Calculated properties

With DFT-LDA, we obtain for polar o-HfO2 co-doped on the cation sublattice with Si (3.12%) and Ce (3.12%) (zero external stress, one Hf30SiCeO64 SQS supercell, one domain, index 1 for the long axis and 3 for the polar axis, pointing along P relative to fluorite) (remark: not checked against measurements) a thin-film piezoelectric coefficient d33,f along c, substrate-clamped of -4.05 pm/V.
With rev-vdW-DF2, we obtain for a bilayer of α-In2Se3-type In2S3 (fourfold side down) on α-In2Se3-type In2S3 (fourfold side up) sliding from AcBbA BcCaB to AcBbA CaAbC stacking (under a vertical pressure of 2 GPa, sites lettered from the bottom, anions in capitals) (remark: not checked against measurements; a layer's own planes slip at some shifts, so it may keep its form only by symmetry) a lattice constant (fixed at the monolayer value) of 3.891 angstrom, a Δ(V_vac,top − V_vac,bottom) of -32.0 mV and a switchable 2D sheet polarization (half the size of the change in dipole per area normal to the plane) of 0.142 pC/m.
Calculations on [Au(C3H3O4)(H2O)3]²⁺(aq) (square planar, singlet, ligand bound by 1 carboxyl O, protonated at carboxyl O; ligand, in any protonation state: malonate) with ωB97M-V/SMD//B3LYP-D4 with no outer waters yield an Au–O(carboxyl) Wiberg bond index of 0.53, a lowest Au–H2O bond order (Wiberg) of 0.32 and a maximum Au–OH₂ Wiberg bond index of 0.42.
Calculations on the reaction 1/2 F2(g) → F(surface) on initially bare Cu(100), after adsorbing 7.9 F per nm² (1.01 nm² cell) with RPBE//r2SCAN+rVV10 (remark: r2SCAN+rVV10 missed its lab check) yield a mean reaction energy between zero coverage and this coverage of -2.57 eV and a ΔE_r averaged over the coverage interval starting at 3.9 nm⁻² and ending at this coverage of -2.49 eV.